Crystal, Space group, System, Method, Remark, Result
NbNi2, Fd-3m, -0.8% biaxial strain in the (001) plane, DFT (PBEsol), -, "density of states within about 0.2 eV of the Fermi level 1.663 states/eV per atom; energy relative to the unstrained cell 1.766 meV/atom; mean in-plane stress, positive in tension -2.626 GPa"
UCoGa5, #123, (001) plane strained biaxially by +1.5%, DFT-LDA, -, "density of states within about 0.2 eV of the Fermi level 0.607 states/eV per atom; energy relative to the unstrained cell 5.148 meV/atom; mean in-plane stress, positive in tension 3.392 GPa"
Zr2TaCu3, #123, -, HSEsol, "doubtful: the cells may be in different spin or electronic states, so their differences needn't come from the stated change", density of states within about 0.2 eV of the Fermi level 0.841 states/eV per atom
Nb9Cu, Cmmm, -, DFT (PBEsol), -, density of states within about 0.2 eV of the Fermi level 1.134 states/eV per atom
Ta3MoC4, #221, -, DFT (PBEsol), -, density of states within about 0.2 eV of the Fermi level 0.396 states/eV per atom
Y4Al5Zn, #38, -, DFT-LDA, -, density of states within about 0.2 eV of the Fermi level 0.820 states/eV per atom
Mg2HfGa, #123, -, HSEsol, -, density of states within about 0.2 eV of the Fermi level 0.316 states/eV per atom; mean Fermi velocity 6.720 10⁵ m/s
Hg2ZnSe3, #164, -, HSE06 hybrid DFT, -, density of states within about 0.2 eV of the Fermi level 0.357 states/eV per atom
Ru4Ni5, #139, -, r2SCAN meta-GGA, -, density of states within about 0.2 eV of the Fermi level 1.452 states/eV per atom; shear modulus (Hill average) 122.3 GPa; Young's modulus (Hill average) 318.2 GPa; elastic constant C11 454.9 GPa; elastic constant C12 127.8 GPa; elastic constant C13 204.2 GPa
TiZnPb2, P4/mmm, -, TM, -, density of states within about 0.2 eV of the Fermi level 0.652 states/eV per atom
Ba2HfTaO6, #123, (110) plane strained biaxially by -2%, BLYP, -, density of states within about 0.2 eV of the Fermi level 0.228 states/eV per atom
Ba4Pd, #43, at the lattice parameters of Ba4Ni, DFT (PBEsol), -, density of states within about 0.2 eV of the Fermi level 0.878 states/eV per atom
Ti2Rh2CoCuAl2, #115, -, DFT (PBEsol), -, density of states within about 0.2 eV of the Fermi level 0.641 states/eV per atom; spin polarisation near the Fermi level 25.43 %; largest spin moment on one atom 0.927 μB; magnetocrystalline anisotropy (positive for an easy axis) -0.004 meV/atom; magnetocrystalline anisotropy per volume (positive for an easy axis) -0.049 MJ/m³; orbital moment of the most magnetic element 0.036 μB
Pd5Zn, #123, -, r2SCAN meta-GGA, -, density of states within about 0.2 eV of the Fermi level 1.343 states/eV per atom
Co3FeNi4, #8, -, r2SCAN meta-GGA, -, density of states within about 0.2 eV of the Fermi level 0.893 states/eV per atom; spin polarisation near the Fermi level -69.95 %; largest spin moment on one atom 2.921 μB
Nb2ZrSeTe5, P3m1, "+2.4% biaxial strain in the (0001) plane, other dimensions held", HSE06+D3(BJ), -, density of states within about 0.2 eV of the Fermi level 0.464 states/eV per atom
BaAu5, #191, -, DFT (PBEsol), -, density of states within about 0.2 eV of the Fermi level 0.419 states/eV per atom
Sn2GeCuSe4, Pm, -, r2SCAN+rVV10, -, density of states within about 0.2 eV of the Fermi level 0.430 states/eV per atom
TaNb7, #139, -, r2SCAN meta-GGA, -, density of states within about 0.2 eV of the Fermi level 1.445 states/eV per atom; shear modulus (Hill average) 33.06 GPa; Young's modulus (Hill average) 93.43 GPa; elastic constant C11 217.6 GPa; elastic constant C12 179.8 GPa; elastic constant C13 138.4 GPa
Co2Pt2PdNi, P4mm, +0.75% biaxial strain in the (001) plane, r2SCAN meta-GGA, -, density of states within about 0.2 eV of the Fermi level 0.924 states/eV per atom; spin polarisation near the Fermi level -69.83 %; largest spin moment on one atom 2.221 μB
ScCr2Si2, #139, at the lattice parameters of SmCr2Si2, r2SCAN+SOC, -, "density of states within about 0.2 eV of the Fermi level 0.808 states/eV per atom; largest spin moment on one atom 1.472 μB; largest orbital moment on one atom, in size 0.005 μB"
VTa3C3Si, #160, at the lattice parameters of ZrTa3C3Si, SG4, -, density of states within about 0.2 eV of the Fermi level 0.589 states/eV per atom
Sr2Au3AlGe4, #115, +1.6% axial strain along [001] at fixed cross-section, MS-B86bl, -, density of states within about 0.2 eV of the Fermi level 0.301 states/eV per atom
KIn2TiCl6, R3, -3% uniaxial strain along [1-100], WC, -, density of states within about 0.2 eV of the Fermi level 0.698 states/eV per atom; spin polarisation near the Fermi level 100 %; largest spin moment on one atom 0.950 μB
VFe2, #227, -, LDA (VWN), doubtful, density of states within about 0.2 eV of the Fermi level 1.297 states/eV per atom; spin polarisation near the Fermi level 8.64 %; largest spin moment on one atom 0.746 μB
Ca2RuRhO6, #12, -, r2SCAN meta-GGA, doubtful, density of states within about 0.2 eV of the Fermi level 0.618 states/eV per atom
TaPd2Au, #139, -, HISS, -, density of states within about 0.2 eV of the Fermi level 0.498 states/eV per atom; mean Fermi velocity 4.137 10⁵ m/s; shear modulus (Hill average) 77.84 GPa; Young's modulus (Hill average) 209.9 GPa; elastic constant C11 285.5 GPa; elastic constant C12 224.9 GPa
CrSi, P213, +3% biaxial strain in the (110) plane, r2SCAN meta-GGA, "doubtful: the average over energy may be far from the value at the Fermi level itself, and can even change the other way", density of states within about 0.2 eV of the Fermi level 1.044 states/eV per atom
Ir5Al, #123, at the lattice parameters of Au5Al, LDA (VWN), -, density of states within about 0.2 eV of the Fermi level 1.391 states/eV per atom
CaFe2B2, I4/mmm, at 2 GPa, SCAN, -, density of states within about 0.2 eV of the Fermi level 0.401 states/eV per atom; spin polarisation near the Fermi level -58.87 %; largest spin moment on one atom 1.157 μB
MnFe2Pt2Co, #123, -, AM05, -, density of states within about 0.2 eV of the Fermi level 0.741 states/eV per atom; spin polarisation near the Fermi level -43.64 %; largest spin moment on one atom 3.586 μB
FeB-type MnB, #62, -, DFT (PBEsol), -, density of states within about 0.2 eV of the Fermi level 0.619 states/eV per atom; spin polarisation near the Fermi level 31.93 %; largest spin moment on one atom 1.777 μB